{"formula": "I41/amd TaBO4(110) on F-43m GaN(110)", "xc": "r2SCAN+rVV10 with HSE06 band edges", "ΔEv (TaBO₄ relative to GaN) [eV]": -1.80, "ΔEc (TaBO₄ relative to GaN) [eV]": 0.494}